Computed values

Within WC, Ti8AgPdZn2 (I4/mmm) (remark: doubtful: it includes the strain energy of another functional's geometry) is found to have an energy of mixing from Ti4AgZn and Ti4PdZn in the P4/mmm structure of 7.424 meV/atom.